Simulation summary

Crystal  Symmetry  Functional  Result
tetragonal Sc2Sb  P4/nmm, #129  derived from VASP (r2SCAN) and from the RPA on formation and cohesion (on r2SCAN's orbitals)  excess of the RPA's formation energy over the functional's 0.045 eV per atom
triclinic CaI4  P-1, #2  HSE06  theoretical band gap 2.17 eV
cubic Sc2V2O7  Fd-3m, #227  r2SCAN+U  shear modulus 102 GPa; Young's modulus 265 GPa
tetragonal Ta4NbGeB2  I4/mcm, #140  r²SCAN  volume 14.2 Å³/atom
tetragonal HfVGe  I4/mmm, #139  r²SCAN  shear modulus 88 GPa; Young's modulus 219 GPa
Zr2ZnN  P63/mmc  r²SCAN  magnetic moment 0.00 μB/atom
wolframite-type scandium tantalate  -  r2SCANh  theoretical least direct gap 5.59 eV; density 6.93 g/cm³; energy above competing phases -76 meV/atom
cubic Rb2SiCl6  Fm-3m, #225  r2SCAN+rVV10  magnetic moment 0.00 μB/atom